First-principles data

Compound; Case; Functional; Remark; ε(+6/+4) − E_VBM of bixbyite In2O3 [eV]
C on O's site near the interface of amorphous Al2O3 on bixbyite In2O3(001); 2.5 Å into the bixbyite In2O3 from interface 1; TASK; "one site in one model; a metastable level in HSE06; the defect moves or rebonds away from this site; includes a wider rearrangement of the stack; an unsure charge correction; the same calculation in HSE06 missed its lab check"; 1.35